1. cubic LiRuIn2 (space group Fm-3m): r2SCAN (remark: without LO-TO splitting) ω_max(Γ) 340 cm-1
2. rhombohedral Cu2TeBr6 (space group R-3): r2SCAN+D3(BJ) atomic volume 28.0 Å³/atom
3. orthorhombic TaPt (space group Cmcm): r2SCAN+SOC atomic volume 16.6 Å³/atom
4. tetragonal HfAg5 (space group P4/mmm): LDA (VWN) D(E) averaged from about 0.2 eV below to about 0.2 eV above EF 0.523 states/eV per atom
5. trigonal In2GaAsSb2 (space group P3m1), under biaxial strain of -0.75% in the (0001) plane: PBEsol (remark: without LO-TO splitting) ω_max(Γ) 214 cm-1
6. La2ZrInO (space group P4/mmm): PBEsol (remark: without LO-TO splitting) ω_max(Γ) 458 cm-1
7. orthorhombic TaPd2 (space group Cmcm): HISS+SOC (remark: doubtful) D(E) averaged from about 0.2 eV below to about 0.2 eV above EF 0.299 states/eV per atom
8. orthorhombic AgCNTe (space group Pnnm): WC (remark: doubtful: it includes the strain energy of another functional's geometry) formation energy per atom 0.55 eV atom⁻¹
9. Ba2SrSeO6 (space group Fm-3m): r2SCAN Voigt–Reuss–Hill shear modulus 59.80 GPa, Hill Young's modulus EH 153.4 GPa, elastic modulus C11 235.0 GPa, elastic modulus C12 58.62 GPa, elastic modulus C44 45.89 GPa
10. cubic TiIrBi (space group F-43m): HSE06 calculated energy band gap 1.30 eV
11. hexagonal Sc4SnC2Se (space group P-6m2): optPBE-vdW D(E) averaged from about 0.2 eV below to about 0.2 eV above EF 0.249 states/eV per atom
12. hexagonal Cd2LaZn3 (space group P6/mmm), using the Mg2LaZn3 cell parameters: AM05 D(E) averaged from about 0.2 eV below to about 0.2 eV above EF 0.424 states/eV per atom
13. trigonal WMo2S5Te (space group P3m1), under biaxial strain of -0.5% in the (0001) plane: HSE06+D3(BJ) calculated minimum vertical band gap 1.462 eV, elastic strain energy 0.953 meV/atom, ⟨σ∥⟩ (tension positive) -1.593 GPa
14. trigonal Sc2C (space group P-3m1), under biaxial strain of +0.5% in the (0001) plane: WC (remark: without LO-TO splitting) ω_max(Γ) 469 cm-1
15. tetragonal Ni2AuIn (space group P4/mmm): rev-vdW-DF2 atomic volume 14.6 Å³/atom
16. FePb (space group P6/mmm): PBEsol net spin moment 1.12 μB/atom